{"formula": "bare Si(100), with buckled dimers (p(2×2))", "case": "band of the scissor of CH2 bonded to C and N (mixed with the antisymmetric deformation of CH3 bonded to C; antisymmetric deformation of CH3 bonded to N; 2 modes per cell) at the reacting site after the step Hf(NEtMe)4 → Hf(NEtMe)3* + NEtMe*, 1.2 nm² cell", "xc": "DFT-PBEsol", "remark": "not checked against measurements; the product may have lower forms", "absolute IR intensity A per cell (E-field perpendicular to the surface) [km/mol]": 4.2}
{"formula": "OH-terminated α-cristobalite SiO2(101) with 4.9 single Si-OH groups per nm²", "case": "band of the bend of OH bonded to Hf (2 modes per cell) at the reacting site before the step Hf-O-H* + SiH3(NiPr2) → Hf-O-SiH3* + HNiPr2 (earlier: HfCl4 binds at O-H and loses Cl as HCl, then H2O replaces the grafted group's Cl with OH, releasing HCl (three times)), 1.6 nm² surface cell", "xc": "DFT-PBEsol", "remark": "not checked against measurements; less sure, as it couples to atoms that were held; rough, from few k-points", "in-plane infrared intensity I_x + I_y per cell [km/mol]": 600}